First-principles data

Compound; Space group; Case; Theory; Remark; Result
Ni_W point defect in suspended monolayer 2H-WS2; -; -; HSE06; such values missed their lab check; "(+/0) thermodynamic transition level above the valence band edge 0.34 eV; (+/0) thermodynamic transition level below the conduction band edge 2.02 eV; defect level ε(+1/0) with respect to the vacuum level -5.77 eV; (0/-) thermodynamic transition level above the valence band edge 1.34 eV; (0/-) thermodynamic transition level below the conduction band edge 1.02 eV; defect level ε(0/-1) with respect to the vacuum level -4.78 eV"
the gas-phase dissociative electron attachment e⁻ + iPrCpH → C8H11 (SMILES C[C](C)C1=CC=CC1) + H⁻; -; parent molecule: 1-isopropylcyclopentadiene; r2SCAN-D4//ωB97X-D3(BJ); not checked against measurements; E_th (thermochemical, 0 K) 2.22 eV
a Ga dangling bond (backed by three N) with added OH near the interface of Al2O3 on Al0.25Ga0.75N(0001); -; 0.8 Å into the Al0.25Ga0.75N from interface 1, the Ga face, (0001), of Al0.25Ga0.75N against Al2O3; HISS; "one site in one model; the site was built around H, so may be tight; a lower structure may be missing; the passivant also bonds to other atoms; not checked against measurements"; "passivation reaction energy (negative if exothermic) exchanging atoms with O2 molecules and H2 molecules (Fermi level at mid-gap of Al0.25Ga0.75N) -3.11 eV; passivation reaction energy (negative if exothermic) from H2O, releasing 1/2 H2 (Fermi level at mid-gap of Al0.25Ga0.75N) -0.35 eV"
isolated neutral N–Rh atom pair; -; pair energy minus the sum of the isolated-atom energies, lowest state found; scalar-relativistic CCSD(T); not checked against measurements; "interatomic potential energy U(r) at r = 0.45 Å 866.4 eV; interatomic potential energy U(r) at r = 0.5 Å 644.3 eV; interatomic potential energy U(r) at r = 0.6 Å 356.4 eV; interatomic potential energy U(r) at r = 0.7 Å 192.3 eV; interatomic potential energy U(r) at r = 0.8 Å 103.6 eV; interatomic potential energy U(r) at r = 0.9 Å 55.59 eV"
gaseous SbMe2(tBu); -; -; PBE0-D3(BJ); -; "dipole moment of the molecule, μ 0.76 D; ε_HOMO -6.21 eV; computed HOMO-LUMO separation 5.96 eV; zero-point vibrational energy (ZPVE) 507.7 kJ mol⁻¹; standard entropy S° at 298 K 439 J/(mol K); calculated harmonic wavenumber of the strongest IR absorption band 3014 cm^-1"
4H-CSi; P6_3mc, hexagonal; F_C, 4H polytype, hexagonal (h) C site, neutral, 1 unpaired electron, F relaxed off the site; HSE06; "from a small supercell, whose images affect the defect strongly; rough, as a distortion around the defect is nearly unstable"; "F self-force constant along the softest principal axis 2.3 eV/Å²; intermediate principal value of the onsite force-constant tensor Φ_ii of the fluorine atom 6.4 eV/Å²; on-site spring constant k_max of fluorine in the direction of greatest stiffness 19.7 eV/Å²"
gaseous SiHF2I; -; name: difluoroiodosilane; binary-encounter-Bethe (BEB) theory on Hartree-Fock orbitals with an ωB97M-V threshold; not checked against measurements; "electron-impact TICS at 12 eV 0.606 Å²; electron-impact TICS at 15 eV 1.82 Å²; electron-impact TICS at 20 eV 3.65 Å²; electron-impact TICS at 30 eV 6.51 Å²; electron-impact TICS at 50 eV 8.75 Å²; electron-impact TICS at 70 eV 9.22 Å²"
amorphous multicomponent oxide with In, Ga and Zn cations in a mole ratio of 4:1:1; -; O atom (bonded to 3 In and 1 Zn at 1.95 to 2.24 Å), sample 3, generated by quenching, no defect introduced; r²SCAN; "such values missed their lab check; a learned potential made the glass"; "¹⁷O quadrupole coupling constant (C_Q) 1.74 MHz; quadrupolar asymmetry 0.77"
C; Fd-3m, cubic; (110)[001] shear loading, all other σ_ij = 0; RPBE; -; "shear stress (true) at 1.4% applied shear strain 7.63 GPa; shear stress (true) at 3.5% applied shear strain 19.0 GPa; shear stress (true) at 7% applied shear strain 37.4 GPa; shear stress (true) at 10.5% applied shear strain 54.7 GPa; shear stress (true) at 14% applied shear strain 69.8 GPa; shear stress (true) at 17.5% applied shear strain 80.6 GPa"
HfO2 on Ga-terminated GaAs(001); -; model's 24 Hf atoms bonded to six O in the amorphous HfO2 in a stack; PBEsol on HSE06 geometries; "atoms' shifts narrowly missed their lab check; one small model of the interface; the frozen core made Hf's shifts 21% too large in test molecules"; "⟨ΔE_B⟩ of Hf 4f (initial state, zero at the mean line inside the amorphous HfO2) -0.04 eV; initial-state Hf 4f XPS shift (minimum, referenced to the average peak position inside the amorphous HfO2 film) -0.58 eV; max. initial-state Hf 4f BE shift (vs. mean BE inside the a-HfO2) 0.37 eV"
gaseous Ti(OH)⁺; -; triplet, cation of: hydroxotitanium; ωB97M-V//ωB97X-D3(BJ); the singlet is spin-contaminated, so the true gap is probably about twice this; ΔE_elec(singlet − triplet) 0.29 eV
one Cs atom on free-standing monolayer 1H-TaS2 with two S vacancies, one in each face and as close as they can be; -; -; r2SCAN+rVV10 on rev-vdW-DF2 geometries; "this method missed its lab check; noisy, as this method makes the sheet falsely magnetic"; "depth of the deepest binding site below the free-atom energy (positive if bound) 3.71 eV; penetration transition-state energy vs. free atom 1.55 eV; relative energy of the deepest site (zero: adatom on pristine sheet) 0.00 eV; E_TS for penetration vs. adatom on the pristine sheet 5.27 eV"
antipolar orthorhombic (Pbca) HfO2 with Sn on 6.25% of the cation sites and uncompensated vacancies on 1.56% of the O sites; -; stress-free, one quasi-random Hf30Sn2O63 cell; r2SCAN+rVV10; not checked against measurements; relative energy with respect to the ferroelectric Pca2_1 phase -13.5 meV per formula unit
amorphous In-Ga-Zn oxide (In:Ga:Zn = 4:2:3); -; "In atom (neighbours O at 2.04, 2.08, 2.10, 2.11 and 2.25 Å; nearest metal Zn at 3.11 Å; 5.04 Å from the defect) at an O vacancy (charge +1; the missing O was bonded to 1 In, 1 Ga and 1 Zn; nearest metals Ga at 1.9 Å, Zn at 2.4 Å, In at 2.5 Å, Zn at 2.9 Å and In at 3.5 Å)"; r²SCAN; "a learned potential made the glass; it may ionize in a larger cell; this form is never the stable one in HSE06"; "N_s↑ − N_s↓ in the atom's PAW sphere 0.004 electrons; p-orbital spin population in the atom's PAW sphere 0.002 electrons; d-orbital spin population in the atom's PAW sphere 0.001 electrons"
Al; Fm-3m, cubic; Mn_Al-H_i pair, 108-site supercell, pair separation 1.73 Å, 3 common host neighbors, H coordinated by 3 Al; r²SCAN; -; "relaxation volume difference ΔΩ_rel (pair minus sum of isolated defects) -0.4 Å^3; largest shift in position of any host atom 0.09 Å; q_Bader(Mn) -0.25 e; closest Mn-Al contact 2.71 Å; off-center displacement of Mn 0.10 Å; q_Bader(H) -1.03 e"
clean Ir(111); -; "Si atom (in SiH; bonded to H, and to 3 Ir of the surface) of reacted SiH3 (split into SiH (on Ir) and 2 × H (on Ir)), θ = 0.98 nm⁻²"; PBEsol ΔSCF on r2SCAN+rVV10 geometries; "not checked against measurements; other products may be lower"; XPS chemical shift of Si 2p3/2 vs. Si bonded to 4 H in SiH4(g) (adsorbate-free surface work function added) -1.59 eV
polar Pca2₁ phase of Hf0.5Zr0.5O2 with 3.12 cat.% Te; -; σ = 0, one Zr16Hf15TeO64 SQS supercell, coherent polarization reversal with polar/spacer layer exchange; HSE06 on r2SCAN+rVV10 geometries; "not checked against measurements; may be too low, as this method's own top may lie elsewhere; another path to the same state is lower"; polarisation switching barrier 46.1 meV per formula unit
amorphous SiO2 with 4.1 OH per nm²; -; "reaction O-[C3H9Si]* + AlCl3 → O-AlCl2* + [C3H9Si]Cl at a full inhibitor layer of (dimethylamino)trimethylsilane (bound by SiMe3(NMe2) + H* → SiC3H9* + C2H7N; 2.8 per nm²), 1.45 nm² cell"; ωB97M-V//r2SCAN+rVV10; "not checked against measurements; one patch of a glass that a learned potential made; the slab has a lower form"; "TS energy relative to separated reactants 0.12 eV; barrier height measured from the adsorbed state 0.98 eV; energy of the adsorbed products relative to the separated reactants -0.52 eV; reaction energy from the separated reactants to the separated products -0.12 eV"
β-ZrF4(100); -; reaction Zr* + 4 F* + 4 Hacac(g) → Zr vacancy + Zr(acac)4(g) + 4 HF(g) at a top Zr atom (originally bonded to 6 F), 1.54 nm² cell; RPBE//r2SCAN+rVV10; r2SCAN+rVV10 missed its lab check on which materials etch; energy of the overall reaction per atom removed 2.63 eV
gaseous (tert-butylimido)tris(dimethylamido)tantalum (Ta(NtBu)(NMe2)3); -; "C atom (bonded to 3 H and N; one of 6 alike), isolated-molecule calculation"; PBEsol ΔSCF on r2SCAN+rVV10 geometries; its lab check passed, but lacked some of these elements; "carbon 1s ionisation energy referred to the vacuum level and calibrated against one measured line 290.77 eV; C 1s core-level shift with respect to C bound to 4 H atoms in gaseous CH4 -0.07 eV"
alpha-Al2O3; -; Sb_Al, charge +2, atom: O with 3 Al at 1.89 to 2.06 Å and 1 Sb at 1.93 Å, 1.9 Å from the defect; HSE06 ΔSCF on r2SCAN geometries; such values missed their lab check; ΔE_B(O 1s) relative to the perfect crystal 1.74 eV
isolated neutral P–Ba atom pair; -; lowest-lying state found, classical elastic scattering, repulsive part of the interaction, vs. relative kinetic energy; scalar-relativistic CCSD(T); "not checked against measurements; less sure, as one determinant describes the pair poorly"; "momentum-transfer cross section at 100 eV 4.77 Å²; momentum-transfer cross section at 300 eV 2.78 Å²"
clean Si(001)-2×1; -; "reaction B2H6(g) → BH3* + BH3* (dissociative adsorption; the two halves go to opposite ends of two neighbouring dimers) at whichever two nearby dimer atoms give the lowest path (bare Si and bare Si), 2.36 nm² cell"; r2SCAN+rVV10; not checked against measurements; "precursor-state adsorption energy before reaction (negative = bound) -0.41 eV; E_rxn (product vs. separated reactants) -1.22 eV; reaction energy for the lowest-energy site found, from separated reactants to product -1.39 eV"
near-interfacial H_i defect in an a-Al2O3/a-SiO2 stack; -; on the a-Al2O3 side, 2.1 Å from interface 1, bonds: 1 O at charge +1, 2 Al at charge -1; HSE06; one site in one model; "net spin magnetic moment in charge state 0 1 Bohr magnetons; partial charge of the hydrogen atom from intrinsic atomic orbitals, charge state 0 0.08 e; largest Hirshfeld atomic magnetic moment, on H, in charge state 0 0.52 Bohr magnetons"